When F diffusion along the coincidence interface of Cu(111) with Si-terminated 3C-SiC(111) (matched at 13:9 surface cells, rotated by 13.9°, SiC strained by -1.4% and -1.4%) is calculated with DFT (PBEsol) (remark: the same calculation in r2SCAN missed its lab check; an idealized interface), the migration barrier of the F_Cu–V_Cu complex in the [-101] direction is 3.10 eV, the migration barrier of the F_Cu–V_Cu complex in the [1-21] direction is 3.10 eV, the fluorine interstitial migration energy in the [-101] direction is 1.28 eV and the fluorine interstitial migration energy in the [1-21] direction is 1.28 eV.